BiSb3Te6 (R-3m): theory against experiment

### Lattice thermal conductivity at 300 K
| source | value | notes |
|---|---|---|
| Boltzmann equation in r2SCAN+rVV10 | 1.29 W/(m K) | calculated |
| measured | 1.4 W/(m K) | thermal conductivity, single crystal, 3.5e+19 carriers per cm³, in the basal plane, 300 K, p-type |